Computed values

Co3Si5P in P-3m1, compare: mixture by RPBE -> RPBE equilibrium volume 13.05 Å³ per atom, RPBE formation energy -0.390 eV atom⁻¹